First-principles data

| Compound | Space group | System | Functional | Remark | Result |
|---|---|---|---|---|---|
| FeIn(AsO4)2 | I-4m2, tetragonal | - | r²SCAN + SOC | - | orbital magnetic moment of iron with spins along [110] 0.017 Bohr magnetons; mL(Fe) with spins along the c direction 0.016 Bohr magnetons |
| K3Po2S | P-62m, hexagonal | - | r²SCAN+rVV10 | - | visible light transmittance of a 10 nm film 82 % |
| Ca8Mn5Ti3O24 | P4/mmm, tetragonal | - | r2SCAN meta-GGA | - | molecular-field ordering temperature 220 K |
| Ca4NiO6 | R-3c, rhombohedral | hole transport | HSE06 + SOC | The holes are so heavy that they may hop rather than move in bands, which the calculation assumes | Seebeck coefficient α for a doping density of 1e+18/cm³ at 900 K 872 uV/K; Seebeck coefficient α for a doping density of 1e+19/cm³ at 900 K 673 uV/K; Seebeck coefficient α for a doping density of 1e+20/cm³ at 900 K 475 uV/K; Seebeck coefficient α for a doping density of 1e+21/cm³ at 900 K 277 uV/K |
| Sr2TbPaO6 | P2_1/c, monoclinic | - | r2SCAN meta-GGA | 4f levels left out | formation energy with SOC -3.653 eV atom⁻¹ |
| AgAu8Zn6 | R-3, rhombohedral | - | r2SCAN meta-GGA | - | Ag-site Vzz 0.73 ×10²¹ V/m² |
| SrAuSn4 | Cmcm | - | r2SCAN meta-GGA | - | size of the Au NMR quadrupolar coupling CQ 50.6 MHz; highest ν_NQR(Au) 26.6 MHz |
| CoNi2Al3 | P4/mmm, tetragonal | - | r2SCAN meta-GGA | - | spin-wave stiffness 818 meV Å²; micromagnetic exchange stiffness 4.4 pJ/m |
| Pb3ZrTi2O9 | Pmm2, orthorhombic | Pb-on-Zr antisite defect (Pb_Zr), defect formation energy minimized over growth conditions | r²SCAN with HSE06 band edges | - | E_form at the VBM (q = 0) 0.83 eV |
| Ir2CuB | Cmcm, orthorhombic | - | r2SCAN meta-GGA | - | Ir-site Vzz -15.2 ×10²¹ V/m²; EFG asymmetry parameter η at the Ir site 0.23; size of the Ir NMR quadrupolar coupling CQ 299 MHz; highest ν_NQR(Ir) 151 MHz |
| tetragonal SnO (001)/orthorhombic BiInO3 (110) heterointerface | - | - | r²SCAN+rVV10 with HSE06 band edges | this method missed its lab check | Ec(SnO) - Ec(BiInO3) -2.07 eV |
| La4Ag2S | C2/m, monoclinic | - | r2SCAN meta-GGA | - | EFG asymmetry parameter η at the Ag site 0.07; S-site Vzz 0.66 ×10²¹ V/m²; EFG asymmetry parameter η at the S site 0.40; size of the S NMR quadrupolar coupling CQ 1.10 MHz; highest ν_NQR(S) 0.566 MHz |
| Sr2CuZn2P3 | P6_3/mmc, hexagonal | electron transport | HSE06 + SOC | - | largest ratio of power factor to scattering time at room temperature with a thermopower of at least 100 μV/K in magnitude 15 ×10¹⁰ W/(m K² s) |
| Ag2Zn3F8 | C2/m, monoclinic | H interstitial defect (H_i) | r²SCAN with HSE06 band edges | - | (+/−) transition level below the conduction band 0.61 eV |
| scheelite calcium tungstate | - | W self-interstitial (W_i) | r²SCAN with HSE06 band edges | further charges may be stable | classical barrier for nonradiative electron capture in the +3 charge state 1.36 eV |
| ordered Zr0.5Ti0.5Mn2 | C2/m, monoclinic | - | r2SCAN meta-GGA | - | distance to the convex hull 9 meV/atom |